Calculated properties

Calculations on neutral antisite Cu on the S sublattice (next to 1 Cu and 3 Sc) in Sc5CuS8 (F-43m) (28-atom host supercell, chemical potentials taken from the elemental phases) with PBEsol yield a formation energy of 4.29 eV.
Calculations on a neutral Ni vacancy in MgRh2NiN (P4/mmm) (30-atom host supercell, chemical potentials taken from the elemental phases) with r2SCAN yield a formation energy of 0.56 eV.